DFT results

We ran r2SCAN+rVV10 on rhombohedral BiSnTe₃ (space group R3m) and found that its magnetic moment is 0.00 μB per atom.
We ran r2SCAN+rVV10 on tetragonal Zn₂GeSiAs₄ (space group I-42m) and found that its magnetic moment is 0.00 μB per atom.
When trigonal Ba₂AlNbO₆ (space group P-3m1) is calculated with r2SCAN meta-GGA, the magnetic moment is 0.00 μB per atom.
When monoclinic Hf₄TaC₄N (space group C2/m) is calculated with r2SCAN meta-GGA, the magnetic moment is 0.00 μB per atom.
When Ag6In6SbTe5S5At (space group P1) is calculated with HSEsol, the magnetic moment is 0.00 μB per atom.
When orthorhombic Ca₂FeCrO₅ (space group Pmc2₁) is calculated with r2SCAN+U, the magnetic moment is 0.00 μB per atom.
When triclinic In₇GeCAs₇S₃₂ (space group P1) is calculated with r2SCAN meta-GGA, the magnetic moment is 0.00 μB per atom.
We ran r2SCAN+rVV10 on BaSr3(O2)4 (space group Cmmm) and found that its magnetic moment is 0.00 μB per atom.
We ran r2SCAN meta-GGA on K4In2O5 (space group P21/c) and found that its magnetic moment is 0.00 μB per atom.
When tetragonal Ni₃Hg₂Ga₂ (space group I4/mmm) is calculated with r2SCAN meta-GGA, the magnetic moment is 0.00 μB per atom.
When tetragonal Fe₁₀Al (space group I4/mmm) is calculated with r2SCAN meta-GGA, the magnetic moment is 2.34 μB per atom.
We ran r2SCAN meta-GGA on hexagonal Na₂TiMo₃N₆ (space group P6₃/mcm) and found that its magnetic moment is 0.00 μB per atom.
We ran r2SCAN meta-GGA on trigonal ZnSnP₂ (space group P-3m1) and found that its magnetic moment is 0.00 μB per atom.
We ran r2SCAN meta-GGA on LiCoGe2 (space group Fm-3m) and found that its magnetic moment is 0.00 μB per atom.
In the lab, Fe2CoGa (L2_1, Fm-3m) shows a saturation moment per atom of 1.27 μB. When inverse Heusler Fe₂CoGa is calculated with r2SCAN meta-GGA, the magnetic moment is 1.60 μB per atom.
When rhombohedral RbLa₇Al₄Si₄As₂Te₂ (space group R-3m) is calculated with r2SCAN+rVV10, the magnetic moment is 0.00 μB per atom.